DFT results

C1 Mo1 N4 Ta4 [Amm2] by r2SCAN+rVV10 => formation energy from the elements -1.2 eV/atom
4H-CdI2 [P6_3mc] by HSEsol => formation energy from the elements -0.7 eV/atom [experiment: CdI2 (phase not stated): formation enthalpy = -48.4 kcal/mol (298 K)]
Cs1 I3 Sc1 [P6_3/mmc] by r2SCAN+rVV10 => formation energy from the elements -1.5 eV/atom
SrRh2 [Fd-3m] by GGA-PBE => formation energy from the elements -0.2 eV/atom
As1 Cs1 Ni1 [Pnma] by r²SCAN => formation energy from the elements -0.4 eV/atom
Bi1 Cs1 F6 Mg1 [F-43m] by HSE => formation energy from the elements -2.9 eV/atom
Fe1 I1 Na2 O6 [P2_1/c] by r2SCAN+U => formation energy from the elements -1.3 eV/atom
At6 Ba1 Th1 [P2_1] by r²SCAN => formation energy from the elements -1.4 eV/atom
Cl2 Fe2 Mg1 Mo2 O8 [C2/m] by r2SCAN+U => formation energy from the elements -1.9 eV/atom
CdGa4Sb4Se [R3m] by r2SCAN+rVV10 => formation energy from the elements -0.3 eV/atom
Cu2 K1 La1 Sb2 [P-3m1] by DFT-LDA => formation energy from the elements -0.6 eV/atom
ReH3CO3 [Pmn2_1] by r2SCAN+rVV10 => formation energy from the elements -0.8 eV/atom
F1 Fe2 O2 [C2/c] by r²SCAN => formation energy from the elements -1.8 eV/atom
Co3 Fe2 Mn1 [Cmmm] by r²SCAN => formation energy from the elements -0.2 eV/atom
Ge3 Hf1 Mo4 [Ima2] by GGA-PBE => formation energy from the elements -0.2 eV/atom
F8 Fe1 Ge1 [Pmn2_1] by r2SCAN+U+rVV10 => formation energy from the elements -2.3 eV/atom
Co1 H6 Ti1 [F-43m] by r²SCAN => formation energy from the elements -0.1 eV/atom
Co4 Mn4 N1 [I4/mmm] by r²SCAN => formation energy from the elements -0.2 eV/atom
Al4 As2 S1 Si1 [I-42m] by HSE06+D3 => formation energy from the elements -0.5 eV/atom
ThUPdPt5 [P4/mmm] by r2SCAN+rVV10 => formation energy from the elements -1.0 eV/atom
Ba1 F1 S1 [C2/m] by r2SCAN+rVV10 => formation energy from the elements -3.0 eV/atom
Ag1 Cd2 S4 Tl1 [Pc] by r2SCAN+rVV10 => formation energy from the elements -0.5 eV/atom
Sc4MgAl8 [I4/m] by r²SCAN => formation energy from the elements -0.3 eV/atom
Fe2 Se3 Te1 [Pm] by r²SCAN => formation energy from the elements -0.2 eV/atom